Simulation summary

| Crystal | Space group | Case | Functional | Remark | Result |
|---|---|---|---|---|---|
| BiIn₃Ag₃Sb | Pm | - | PET-MAD-S 1.6 (machine-learned potential) | - | Hill shear modulus 11.34 GPa; VRH Young's modulus 31.67 GPa; Poisson's ratio from the Hill-averaged bulk and shear moduli 0.397; vL (polycrystal) 2.803 km s⁻¹; vt (polycrystal) 1.159 km s⁻¹; Debye temperature ΘD from the average sound velocity 134.3 K |
| Pb2ZrTiO6 | P4mm | -1.2% biaxial strain in the (001) plane | PBEsol | - | strain along the (001) plane normal 2.396 % |
| HgZnAc₂ | Fm-3m | - | LDA | - | ΔHf -0.38 eV/atom |
| BaNi₂AsBi | I4mm | - | PBE | - | computed VBM–CBM gap 0.00 eV |
| MnP-type CrP | - | biaxially strained by +1.5% in the (001) plane, cell otherwise fixed | r2SCAN | - | N(E) within ~0.2 eV of EF 0.766 states/eV per atom; elastic strain energy 7.398 meV per atom; mean in-plane stress (negative in compression) 6.435 GPa |
| BiSeCl | Pnma | +3.38% shear strain between [010] and [001] | PBE+D3(BJ) | - | electron effective mass m* 0.34 m_e |
| AgLaSTe | P2₁/c | - | LDA | - | harmonic mean of the directional hole effective masses 0.296 m_e |
| Ti₂CoMgO₆ | R3 | - | PBE | - | unit-cell edge length a 5.093 Å; unit-cell parameter c 14.00 Å; calculated density 4.356 g cm⁻³; mean NN distance 1.919 Å; smallest first-neighbour distance of oxygen 1.881 Å; largest O–ligand distance in the first coordination shell 2.181 Å |
| W3Mo2 | Fmmm | +2% biaxial strain in the (001) plane | PBE | - | N(E) within ~0.2 eV of EF 0.519 states/eV per atom; elastic strain energy 18.99 meV per atom; mean in-plane stress (negative in compression) 9.037 GPa |
| FeMn | Pm-3m | - | LDA | - | net magnetic moment μ 1.45 Bohr magnetons per atom |
| Ca6N2SbAs | Fm-3m | +2.4% biaxial strain in the (110) plane | HSE06@PBE | - | computed VBM–CBM gap 1.50 eV |
| Ge | - | sheet | PBEsol | - | mean NN distance 2.334 Å; thickness d from the bottommost to the topmost atom 0.000 Å; unit-cell edge length a 4.043 Å; mean bond length between the Ge site and its 3 nearest neighbours 2.334 Å |
| NiCrNa₂O₄ | Imma | - | PBE+U | - | ΔHf -1.80 eV/atom |
| CdB₂TiO₆ | R-3 | - | MACE-MPA-0 (machine-learned potential) | - | bulk elastic modulus 128 GPa |
| Sn4S5Se3 | P3m1 | - | LDA | - | Hill shear modulus 24.00 GPa; VRH Young's modulus 59.84 GPa; elastic stiffness coefficient c11 129.0 GPa; elastic stiffness coefficient c12 34.90 GPa; elastic stiffness coefficient c13 17.27 GPa |
| HfZrSi2O8 | Pm | - | r2SCAN | doubtful: it includes the strain energy of another functional's geometry | ΔHf -3.21 eV/atom |